Simulation summary

r2SCAN meta-GGA gives Cu substituting for Co in BaCo2P4 (I4/mmm) (1 in 8) a ΔE_sub of 0.45 eV.

HSE06 hybrid DFT predicts that Cu substituting for Ti in rhombohedral BaTiO3 (R3m) (1 in 9) (remark: doubtful: it includes the strain energy of another functional's geometry) has a ΔE_sub of 11.50 eV.

DFT (PBEsol) predicts that a substitutional Sc impurity at the Hf site (site 1 of 2) in Hf4Zr2C5 (No. 166) (1/12 substitution) has a ΔE_sub of -0.11 eV.

DFT-LDA predicts that a substitutional Zn impurity at the Cd site in CdGeN2 (No. 122) (1/10 substitution) (remark: doubtful: it includes the strain energy of another functional's geometry) has a ΔE_sub of -0.71 eV.

SevenNet-l3i5+D3(BJ) (machine-learned potential) gives a substitutional Co impurity at the Cu site in stannite-type Cu2ZnSnS4 (1/8 substitution) a ΔE_sub of 0.40 eV.

HSE06 hybrid DFT gives a substitutional vanadium impurity at the Ge site in rutile GeO2 (1/8 substitution) (remark: doubtful: it includes the strain energy of another functional's geometry) a ΔE_sub of -2.65 eV.

r2SCAN+D3(BJ)-ATM gives Si substituting for C (site 1 of 3) in Ag2CO3 (P-6) (1 in 6) (remark: doubtful: it includes the strain energy of another functional's geometry) a ΔE_sub of -2.10 eV.

DFT (PBEsol) gives a substitutional In impurity at the Si site (4-fold site) in Ca2Rh4AlSi3 (No. 21) (1/9 substitution) (remark: doubtful: it relaxed to a cell whose proportions differ from the given one's by over 8%) a ΔE_sub of 0.85 eV.

DFT (PBEsol) predicts that Co substituting for Cr in WCr4Al (F-43m) (1 in 16) has a ΔE_sub of 0.27 eV.

MACE-MPA-0 (machine-learned potential) predicts that a substitutional In impurity at the Ga site (9-fold site) in MnGa5 (No. 140) (1/20 substitution) has a ΔE_sub of 0.42 eV.

DFT-LDA predicts that a substitutional vanadium impurity at the Si site in monoclinic Cu2SiS3 (1/6 substitution) (remark: doubtful: it includes the strain energy of another functional's geometry) has a ΔE_sub of -0.12 eV.

PET-OMat-S (machine-learned potential) predicts that Ag substituting for Bi in Ti6NbBi (Amm2) (1 in 4) has a ΔE_sub of 0.57 eV.

HSE06 hybrid DFT gives a substitutional Al impurity at the Ni site in Zr2Ni2Ag (No. 127) (1/12 substitution) (remark: doubtful: it includes the strain energy of another functional's geometry) a ΔE_sub of 0.37 eV.

DFT (PBEsol) predicts that a substitutional Pt impurity at the In site in α′-Ag3In (No. 221) (1/8 substitution) (remark: doubtful) has a ΔE_sub of 0.14 eV.

r2SCAN+D3(BJ) gives a substitutional B impurity at the Se site (site 2 of 2) in ε-InSe (No. 187) (1/16 substitution) a ΔE_sub of 4.83 eV.

HSE06 hybrid DFT predicts that a substitutional Bi impurity at the Sb site in CsKAgSb (No. 11) (1/8 substitution) has a ΔE_sub of 0.28 eV.

r2SCAN meta-GGA gives a substitutional As impurity at the O site in delafossite CuInO2 (No. 166) (1/14 substitution) a ΔE_sub of 5.34 eV.

DFT (PBEsol) gives a substitutional Ga impurity at the Al site (site 2 of 2) in Fe4Al3Ge (No. 123) (1/12 substitution) a ΔE_sub of 0.48 eV.

DFT (PBEsol) predicts that a substitutional Sb impurity at the Te site (site 1 of 7) in ordered WS0.25Te1.75 (No. 156) (1/28 substitution) (remark: doubtful: it includes the strain energy of another functional's geometry) has a ΔE_sub of 1.14 eV.

DFT (PBEsol) gives Ni substituting for Pd in Nb6VPd (I4/mmm) (1 in 4) a ΔE_sub of 0.45 eV.

PET-OMat-S (machine-learned potential) gives Hf substituting for Zr in C15 ZrMo2 (Fd-3m) (1 in 8) a ΔE_sub of -0.08 eV.

PBEsol+D3 gives a substitutional Sn impurity at the In site in InPO4 (No. 141) (1/6 substitution) (remark: doubtful: it includes the strain energy of another functional's geometry) a ΔE_sub of 1.48 eV.

BEEF-vdW gives Sn substituting for Sb (site 5 of 7) in In2Ga5Sb7 (P1) (1 in 14) a ΔE_sub of 0.56 eV.

r2SCAN meta-GGA predicts that a substitutional Cl impurity at the F site in LaSF (No. 187) (1/18 substitution) has a ΔE_sub of 4.02 eV.

PET-OMat-S (machine-learned potential) gives a substitutional Ga impurity at the Al site (site 2 of 5) in CoAl7 (No. 10) (1/28 substitution) a ΔE_sub of 0.08 eV.

SevenNet-l3i5 (machine-learned potential) predicts that a substitutional Al impurity at the W site in χ-WCo3 (1/6 substitution) has a ΔE_sub of -0.77 eV.

PET-OMat-S (machine-learned potential) gives Cr substituting for B (7-fold site) in α-B (R-3m) (1 in 48) a ΔE_sub of 2.31 eV.

HSE06 hybrid DFT predicts that a substitutional C impurity at the N site in ZrTa2N (No. 129) (1/8 substitution) has a ΔE_sub of 1.37 eV.

r2SCAN+rVV10 predicts that a substitutional Ga impurity at the Zr site in scheelite-type ZrGeO4 (1/8 substitution) has a ΔE_sub of 9.02 eV.

HSE06 hybrid DFT predicts that a substitutional Au impurity at the Nb site in NbTe4 (No. 15) (1/6 substitution) (remark: doubtful: it includes the strain energy of another functional's geometry) has a ΔE_sub of 3.15 eV.

r2SCAN+D3(BJ)-ATM gives Ga substituting for Zn (site 2 of 4) in Cd3HgZn4Te8 (R3m) (1 in 12) (remark: doubtful: it includes the strain energy of another functional's geometry) a ΔE_sub of 1.15 eV.

r2SCAN meta-GGA predicts that a substitutional Ba impurity at the K site in Rb4K2Fe2O5 (No. 8) (1/4 substitution) (remark: doubtful: it includes the strain energy of another functional's geometry) has a ΔE_sub of -0.04 eV.